Computed values

According to PBE, Hf1 P2 V1 (Imm2) has a density of 7.602 g/cm³, a mean distance to the nearest neighbour of 2.479 Å, a lattice constant a of 3.265 Å, a lattice constant b of 3.374 Å, a lattice constant c of 11.56 Å and a mean distance from the Hf site to its 6 nearest neighbours of 2.615 Å.

At the PBEsol level, N1 Ti1 W1 (P3m1) shows a density of 11.39 g/cm³, a mean distance to the nearest neighbour of 2.075 Å, a lattice constant a of 2.980 Å, a lattice constant c of 4.658 Å and a mean distance from the N site to its 6 nearest neighbours of 2.084 Å.